TbIrSi2 (Immm), -1% uniaxial strain along [100]
functional: DFT-PBE
a-axis lattice constant: 4.165 Å
b-axis lattice constant: 8.633 Å
length of lattice vector c: 15.84 Å
calculated density: 9.498 g/cm3
avg. NN distance rNN: 2.546 Å
minimum first-shell distance around Si: 2.372 Å